Calculated properties

r2SCAN+rVV10 gives the band of the umbrella of CH3 bonded to C (mixed with the C-C stretch of CH2 bonded to C and Ru; scissor of CH2 bonded to C and Ru; the lower in wavenumber of 2 such; one mode per cell) at the reacting site after the step Ru(dmbd)(CO)3 → Ru(dmbd)(CO)2* + CO* (dmbd = 2,3-dimethylbutadiene) on clean (110) surface of molybdenum (1.1 nm² surface cell) (remark: the product may have lower forms) a contribution of the assigned motion to the band of 28 %.
PBEsol on HSE06 geometries predicts that a Ge_La center in hexagonal lanthanum oxide (charge 0, spin 1/2, about C3v symmetry, nucleus: Ge with 4 O at 1.89 to 1.93 Å, part of the defect and with the most spin) (remark: this charge is never the stable one) has a germanium-73 quadrupole coupling constant (QCC) of 15.0 MHz and a Voronoi spin population of the atom of 0.390 electrons.
HSE06 on r2SCAN geometries gives an In atom (bonded to 5 O; 2.74 Å from the defect) at interstitial H (charge +1; as a hydroxyl; nearest metals In at 2.5 Å, In at 2.7 Å, In at 2.7 Å, In at 2.8 Å and In at 2.9 Å) in a-In-Ga-O (cation ratio In:Ga = 2:1) (remark: such values missed their lab check, which had only other elements; a learned potential made the glass) a QCC C_Q for In-115 of -210 MHz.
PBEsol predicts that a 4-atom Zn cluster on monolayer h-BN (lowest form found, unreacted with the surface) (remark: the same calculation in r2SCAN+rVV10 missed its lab check) has a −E_form per atom of the adsorbed cluster, relative to isolated adatoms (positive = stable) of 0.37 eV, a detachment energy of one atom to an isolated adatom of 0.90 eV, an E/atom above the bulk metal of 1.16 eV, a cluster binding energy per atom with respect to atoms in vacuum (> 0 if bound) of 0.42 eV and a ΔE of fission into supported clusters of size 2 and 2 of 1.23 eV.
r2SCAN+rVV10 predicts that an Agᵢ center in cubic ordered AlSb₀.₇₅As₀.₂₅ [P4̄3m] (alloy with an ordered atomic arrangement) has a Q_Bader(Ag), q = +1 of -0.04 e.
r2SCAN predicts that an O atom (bonded to 2 In and 1 Ga; 3.73 Å from the defect) at interstitial H (charge +1; as a hydroxyl; nearest metals Zn at 2.3 Å, Ga at 2.5 Å, Ga at 2.6 Å, In at 2.6 Å and In at 2.9 Å) in amorphous In-Ga-Zn oxide (In:Ga:Zn = 2:1:3) (remark: not checked against measurements; a learned potential made the glass; without the cell's charged background, about 0.2 eV higher per unit of positive charge; with the core hole its sign may differ) has an O 1s XPS binding energy shift (initial-state approximation) referenced to the mean of all O sites in the defect-free film of -0.02 eV and an O 1s binding energy shift in the initial-state approximation, relative to the same atom without the defect of 0.13 eV.
r2SCAN + one-dimensional multiphonon theory with HSE06 coupling predicts that an Alᵢ center in wurtzite aluminum nitride [P6₃mc] (N↑ − N↓ equivalent to 1 μB at q = 0 and 0 μB at q = -1, higher-lying local minimum at q = -1) (remark: depends on where the coupling is taken; such values missed their lab check badly, and real capture can be far faster) has a direct multiphonon electron capture cross-section at 300 K, charge state 0 of 8.4e-20 cm².
r2SCAN gives interfacial Co at coincident Mo(110)/Ru(0001) (Γ = 1/1.05 atoms/nm², 15:16 interface supercell, twisted by 24.7°, Ru lattice strained 3% and 0.9%) (remark: not checked against measurements; an idealized interface, with no sites tried inside the Ru) a surface segregation energy of the solute at the Ru fracture surface relative to a substitutional site in bulk Mo (negative = favorable) of 0.16 eV.
LDA on rescaled PBEsol geometries gives the open step edge parallel to [112̄] between (111) terraces of nickel disilicide (NiSi₂) (Fm-3m fluorite type, unreconstructed surface, step height of one layer) (remark: the same calculation in r2SCAN+rVV10 missed its lab check; not converged with the slab's thickness or the k-mesh) a step line energy normalized to that of the B step (close-packed, triangular microfacet) of 1.69.
G0W0@ωB97X-D3(BJ)//ωB97X-D3(BJ) gives gaseous ScCl2(NMe2) (name: dichloro(dimethylamido)scandium) (remark: not checked against measurements) a binding energy of the occupied level numbered 13 from the HOMO, degenerate sets counted once of 20.4 eV, a binding energy of the occupied level numbered 14 from the HOMO, degenerate sets counted once of 23.3 eV, a binding energy of the occupied level numbered 15 from the HOMO, degenerate sets counted once of 23.8 eV, a binding energy of the occupied level numbered 16 from the HOMO, degenerate sets counted once of 27.6 eV and a binding energy of the occupied level numbered 17 from the HOMO, degenerate sets counted once of 39.5 eV.
HSE06 on r2SCAN geometries gives an O atom (bonded to 2 Ga and 1 Zn; to 3 Ga and 1 Zn without the defect; 3.19 Å from the defect) at interstitial H (charge +1; as a hydroxyl; nearest metals Ga at 2.4 Å, Ga at 2.4 Å, Ga at 2.6 Å, Zn at 2.7 Å and Zn at 3.1 Å) in a-Ga-Zn-O (cation ratio Ga:Zn = 5:1) (remark: such values missed their lab check; a learned potential made the glass) an oxygen-17 quadrupolar coupling C_Q of 4.48 MHz.
HSE06 gives a Co_Hf center in ordered Hf₀.₅Zr₀.₅O₂ [Pc] (polar orthorhombic phase, Hf and Zr in alternate (001) planes, charge +1, spin 1, about C1 symmetry, nucleus: O with 1 Co at 1.94 Å, 1 Hf at 2.07 Å and 1 Zr at 2.20 Å, 1.94 Å from the atom with the most spin) (remark: a lower, rearranged state exists; the ground state is unsure) an isotropic ¹⁷O HFCC of -8.14 MHz, a ¹⁷O dipolar hyperfine coupling T (A∥ = a_iso + 2T) of -7.67 MHz, a ¹⁷O CQ of -6.54 MHz, a nuclear quadrupole coupling asymmetry η of 0.31, a Voronoi spin population of the atom of 0.024 electrons and a Ns↑ − Ns↓ in the atom's PAW sphere of 0.002 electrons.
ωB97M-V//ωB97X-D3(BJ) predicts that the reactant complex of the gas-phase oxidative addition Pt(CH3)2(CO) + Cl2 → Pt(CH3)2Cl2(CO) (singlet) (remark: not checked against measurements) has a ΔH_298 with respect to the isolated reactants of -43.6 kJ/mol.
r2SCAN predicts that a Zn atom (bonded to 4 O; 3.93 Å from the defect) at interstitial H (charge -1; as a hydroxyl; nearest metals Zn at 2.2 Å, Zn at 2.2 Å, Zn at 2.6 Å, In at 2.7 Å and In at 2.9 Å) in a-In-Zn-O (cation ratio In:Zn = 1:2) (remark: such values missed their lab check; a learned potential made the glass; it may ionize in a larger cell; metals trap two of the electrons, and in HSE06 such forms are almost never as stable as charge +1) has a ⁶⁷Zn quadrupole coupling C_Q (eQV_zz/h) of 17.4 MHz and an asymmetry parameter of the nuclear quadrupole interaction of 0.44.
PBEsol ΔSCF on r2SCAN+rVV10 geometries predicts that an F atom (bonded to S; one of 5 alike) of intact adsorbed SF6 on bare β-Si3N4(0001) (coverage 0.67 per nm²) (remark: not checked against measurements; the surface is metastable, as it has a lower form; at best metastable, as a reacted form is lower; less sure, as electrons probably drifted into a level that the hole pulls down) has a F 1s core-level shift (CLS) from the line of F bound to S in gas-phase SF₆ of -0.85 eV.
PBEsol on HSE06 geometries predicts that the W_In-Zn_Ga complex in monoclinic IGZO (InGaZnO₄) [P2/m] (Ga and Zn ordered in rows, charge 0, spin 1, on the In site with 6 O at a mean 2.19 Å, about Cs symmetry, nucleus: Zn with 4 O at 1.97 to 2.07 Å, part of the defect, 3.62 Å from the atom with the most spin) (remark: sensitive to the k-mesh) has a ⁶⁷Zn quadrupolar coupling constant CQ of 8.21 MHz and a Voronoi spin population of the atom of 0.001 electrons.
RPBE ΔSCF on r2SCAN+rVV10 geometries predicts that a surface Ti atom (bonded to 8 Si, and to Cl of the adsorbate; 0.1 Å above the adsorbate-free surface's top heavy atom; one of 2 alike) beside reacted PCl3 (split into P (on Si and Ti) and 3 × Cl (on Ti)) on clean C54-TiSi₂(001) (adsorbed at an areal density of 0.64/nm²) (remark: its lab check passed, but had no case like this; the thin slab distorts; the surface is metastable, as it has a lower form; other products may be lower) has a XPS chemical shift of Ti 2p3/2 from the substrate component of 0.81 eV.
r2SCAN predicts that V_In near the HfO₂/In-terminated InAs(001) interface (in InAs, 1.0 Å from HfO₂/InAs interface 2, lower cation-terminated InAs(001) face, site coordinated by 2 As and 2 O) (remark: one site in one model; one charge is only metastable; the defect moves or rebonds away from this site; the same calculation in HSE06 missed its lab check) has a thermodynamic charge transition level ε(+3/+2) referenced to the InAs valence band maximum of 0.27 eV, a thermodynamic charge transition level ε(+3/+1) referenced to the InAs valence band maximum of 0.03 eV, a thermodynamic charge transition level ε(+2/+1) referenced to the InAs valence band maximum of -0.21 eV, a thermodynamic charge transition level ε(+1/0) referenced to the InAs valence band maximum of 0.70 eV, a thermodynamic charge transition level ε(+1/-1) referenced to the InAs valence band maximum of 0.55 eV and a thermodynamic charge transition level ε(0/-1) referenced to the InAs valence band maximum of 0.40 eV.
PBEsol with a finer k-mesh on r2SCAN+rVV10 geometries gives a shorted capacitor of polar (Pca21) Hf0.5Zr0.5O2 (111) between Rh(111) electrodes (6 cation planes thick, ordered alloy, fcc Rh strained to fit the film, abrupt single-domain model, polarization counted from cubic fluorite, with 1/2 O removed and 1/2 N added for each outermost cation at its top interface, at the top electrode) (remark: the same calculation in r2SCAN+rVV10 missed its lab check; includes any change in the interface's bonding) a change in electron barrier height on polarisation reversal (pointing away from the electrode minus towards it) of 0.12 eV.
r2SCAN+rVV10 predicts that the band of the skeletal bend at CH bonded to two C and Ru (mixed with the antisymmetric Ru-C stretch of CH bonded to two C and Ru; the lower in wavenumber of 2 such; 2 modes per cell) at the reacting site before the step O-Ru(C5H5)* + H2O → O-Ru(OH)* + CpH (earlier: RuCp2 binds at O-H and loses Cp as CpH) on α-cristobalite SiO₂(101) slab bearing 4.9 single silanols (≡Si-OH) per square nanometer of surface (1.6 nm² surface cell) (remark: such values missed their lab check in r2SCAN+rVV10) has a harmonic wavenumber of the lowest mode in the band of 577 cm⁻¹ and a highest harmonic frequency in the band of 587 cm⁻¹.
ωB97M-V/SMD//B3LYP-D4 with no outer waters predicts that [Pb(C₂H₃O₂)₂(H₂O)] in aqueous solution (roughly square pyramidal, singlet, ligand bound by 4 carboxyl O; ligand, in any protonation state: acetate) has a HOMO energy of -9.737 eV, a lowest virtual orbital energy εL (possibly a diffuse state) of 0.706 eV, an implicit solvation energy of -120.4 kJ/mol and a dipole moment μ of 7.83 D.
optB86b-vdW gives a bilayer of GaSe-type GaInTe2 (Te-In-Ga-Te from the bottom) on GaSe-type GaInTe2 (Te-Ga-In-Te from the bottom) in AbbA AbbA stacking (sites lettered from the bottom, anions in capitals) (remark: not checked against measurements; sensitive to the choice of valence shells) an energy difference ΔE from the AbbA BccB stacking order of 97.20 meV per unit cell and a vertical separation between the closest atomic planes of neighboring layers of 4.091 Å.
LAK on r2SCAN geometries gives an In atom (bonded to 5 O; to 4 O without the defect; 2.67 Å from the defect) at two interstitial H from a split H2 (charge 0; as one H on metal and a hydroxyl; the metals nearest to either H are Zn at 1.6 Å, In at 2.7 Å, In at 2.8 Å, Zn at 2.8 Å and In at 3.1 Å) in amorphous oxide with a metal composition of In:Ga:Zn = 2:1:2 (remark: such values missed their lab check, which had only other elements; a learned potential made the glass) a QCC C_Q for In-115 of -403 MHz.
r2SCAN predicts that an O atom (bonded to 3 In and 1 Zn; 3.07 Å from the defect) at interstitial H (charge -1; as a hydroxyl; nearest metals Zn at 2.4 Å, In at 2.8 Å, In at 2.9 Å, In at 3.0 Å and In at 3.1 Å) in a-In-Zn-O (cation ratio In:Zn = 2:1) (remark: not checked against measurements; a learned potential made the glass; metals trap two of the electrons, and in HSE06 such forms are almost never as stable as charge +1; without the cell's charged background, about 0.2 eV higher per unit of positive charge; with the core hole its sign may differ) has an O 1s XPS binding energy shift (initial-state approximation) referenced to the mean of all O sites in the defect-free film of -0.09 eV and an O 1s binding energy shift in the initial-state approximation, relative to the same atom without the defect of 0.14 eV.
HISS gives a nitrogen dangling bond with three Ga neighbours plus an added F atom, near the interface of Si₃N₄ grown on the polar faces of GaN (1.0 Å deep in GaN, interface 2, N-face (0001̄) GaN/Si₃N₄) (remark: one site in one model; shallow levels aren't counted; a lower structure may be missing; the passivant doesn't stay bonded at the defect; the defect moves or rebonds away from this site; a nearby site is lower; a lower state of another sort isn't counted; its depth differs with its charge) a thermodynamically stable charge state for EF at the GaN valence band maximum of 0.00 e and a thermodynamically stable charge state at EF = E_CBM in GaN of -2 e.
HSE06 ΔSCF on r2SCAN+rVV10 geometries predicts that a Cl atom (bonded to Mo) of intact adsorbed MoO2Cl2 on wurtzite ZnO(101̄0) bearing 11.9 F per nm² after fluorination (adsorbed at an areal density of 0.75/nm²) (remark: its lab check passed, but had no case like this; the surface is metastable, as it has a lower form; partly dissociated, with a bond stretched by over 18%; at best metastable, as a reacted form is lower; a bond of the surface opens) has a Cl 2p3/2 core ionization energy (relative to the vacuum level of the surface with no adsorbate, calibrated using one experimental peak) of 205.32 eV.
r2SCAN on r2SCAN+rVV10 geometries gives intact adsorbed Si(nPr)(OMe)3 on bare Ru(0001) (coverage 0.63 per nm²) a WF after adsorption of 3.88 eV.
HSE06 on r2SCAN geometries predicts that an O atom (bonded to 2 Ga and 1 Zn; 2.72 Å from the defect) at an O vacancy holding one H (charge -1; as H on metal; the missing O was bonded to 2 Ga and 2 Zn; nearest metals Ga at 1.8 Å, Zn at 2.1 Å, Zn at 2.1 Å, Ga at 2.4 Å and Ga at 3.3 Å) in a-Ga-Zn-O (cation ratio Ga:Zn = 2:1) (remark: such values missed their lab check; a learned potential made the glass; metals trap two of the electrons; includes a lasting rearrangement of the glass) has an oxygen-17 quadrupolar coupling C_Q of 5.32 MHz.
r2SCAN+rVV10 gives the reaction Si-CH3 + HBr → Si-Br + CH4 of one molecule with one Si-CH3 bond in amorphous carbon-doped silicon oxide (SiCOH) with a methyl/Si molar ratio of one third (represented by Si₃₀C₁₀O₅₅H₃₀) (at one 1.84 Å bond picked for a low product, with the attacked Si bonded to 3 O and 1 C, and the leaving C to 3 H and 1 Si at angles of 111°, 111° and 111° to the bond, before the molecule comes) (remark: the glass is a bond-switching model) a net atomic charge on the attacked Si (Bader) of 3.16 e and a partial charge (Bader) on the leaving C of -0.76 e.
r2SCAN ΔSCF gives a Zn atom (neighbours O at 1.92, 1.93 and 2.06 Å; H at 1.65 Å; nearest metal Zn at 2.92 Å; 1.65 Å from the defect) at interstitial H (charge -1; as H on metal; nearest metals Zn at 1.6 Å, Ga at 1.8 Å, Ga at 2.6 Å, Ga at 3.2 Å and In at 3.2 Å) in amorphous oxide with a metal composition of In:Ga:Zn = 1:2:1 (remark: not checked against measurements; a learned potential made the glass; usually not the lowest form at this charge; includes a lasting rearrangement of the glass; without the cell's charged background, about 0.2 eV higher per unit of positive charge) a Zn 2p binding energy relative to the average for zinc in the defect-free film of -0.31 eV.
a mean-field microkinetic model on r2SCAN+rVV10//rev-vdW-DF2 (worse than guessing on published processes) predicts that thermal ALD of HfSi on Si-terminated HfSi(210) (axes b < c < a) from HfCpCl3, then SiH4 (doses: 10 Pa for 2 s then 100 Pa for 10 s, with 5 s purges) (remark: this model missed its lab check; the model has no sink for the precursor's carbon, so any that stays limits growth; no growth of HfSi, with solid SiC favoured; that may be false, as this functional puts deposition too far uphill) has a net growth per cycle (GPC) of Hf at 100 °C of 0.00 atoms/nm², a net growth per cycle (GPC) of Si at 100 °C of 0.00 atoms/nm², a net growth per cycle (GPC) of Hf at 200 °C of 0.00 atoms/nm², a net growth per cycle (GPC) of Si at 200 °C of 0.00 atoms/nm², a net growth per cycle (GPC) of Hf at 300 °C of 0.00 atoms/nm² and a net growth per cycle (GPC) of Si at 300 °C of 0.00 atoms/nm².
PBEsol ΔSCF on r2SCAN geometries gives the Ca_Al-V_Al complex in α-alumina [R3̄c] (charge -2, atom: Ca with 7 O at 2.12 to 2.89 Å, part of the defect) (remark: such values missed their lab check, which had only other elements) a Ca 2p XPS chemical shift vs. Ca on the Al site (q = -1) of 0.61 eV.